polar orthorhombic ZrO2 (No. 29) with 3.12% of the anions replaced by N and 1.56% of the O sites vacant to balance charge, lattice-matched to the (001) plane of the polar phase at +2% biaxial strain, in its own lowest-energy orientation, Zr32O61N2 supercell | DFT-LDA (remark: not checked against measurements) | ΔE vs. polar Pca21 film -13.8 meV per formula unit
Pd_6/1T-SnS2 (monolayer), prior to any reaction with the substrate | r²SCAN+rVV10 (remark: this method missed its lab check; a larger cell may hold a lower, longer shape; rests on an intact structure that is metastable against reacting with the surface; the flat form isn't level) | heaped or upright minus flat-lying energy difference 0.90 eV
the gas-phase dissociation Nb(SiMe3)Cl4⁻ → NbCl4⁻ + SiMe3 | ωB97M-V//ωB97X-D3(BJ) (remark: not checked against measurements) | E_diss at 0 K 1.69 eV
NaCl-type LuS | RPBE + Boltzmann transport (remark: the same calculation in r2SCAN missed its lab check; the phonons aren't converged) | ρph(295 K) 34.7 micro-ohm cm | ρph(373 K) 43.9 micro-ohm cm
dissociative (e,2e) ionization of gas-phase FeF(CO)3 to CO⁺ and neutral FeF(CO)2 | CCSD(T)//ωB97X-D3(BJ) (remark: not checked against measurements; some of this molecule's thresholds have a large triples correction; a ground state's spin is unsure; spin-contaminated) | thermochemical threshold at 0 K 14.93 eV
β-Si3N4(0001) with 6.0 NH2 and 6.0 NH per nm², band of the rock of CH3 bonded to C (mixed with the rock of CH3 bonded to N; one mode per cell) at the reacting site after the step N-Hf(NH2)(NEtMe)2* + NH3 → N-Hf(NH2)2(NEtMe)* + HNEtMe (earlier: Hf(NEtMe)4 binds at N-H and loses NEtMe as HNEtMe, then NH3 replaces the grafted group's NEtMe with NH2, releasing HNEtMe), 1.5 nm² cell | DFT (PBEsol) (remark: such values missed their lab check in r2SCAN+rVV10; the product may have lower forms) | harmonic frequency 1055 cm-1
bare AlN(10-10), ordered monolayer of the thiol C6HF5S (R-SH → RS* + H*, R = pentafluorophenyl, H* on a surface anion), 4.32 molecules per nm², 2 per cell | optB88-vdW on rev-vdW-DF2 geometries (remark: not checked against measurements) | SAM formation energy per molecule vs the unfunctionalized surface and gas-phase precursor (negative if exothermic) -3.36 eV
gaseous RhCp(C2H4)2, name: (cyclopentadienyl)bis(ethylene)rhodium | G0W0@ωB97X-D3(BJ)//ωB97X-D3(BJ) (remark: not checked against measurements) | binding energy of occupied level 19, counted from the highest, with levels of like energy grouped 18.0 eV | binding energy of occupied level 20, counted from the highest, with levels of like energy grouped 18.8 eV | binding energy of occupied level 21, counted from the highest, with levels of like energy grouped 19.2 eV | binding energy of occupied level 22, counted from the highest, with levels of like energy grouped 22.6 eV | binding energy of occupied level 23, counted from the highest, with levels of like energy grouped 23.6 eV | binding energy of occupied level 24, counted from the highest, with levels of like energy grouped 27.0 eV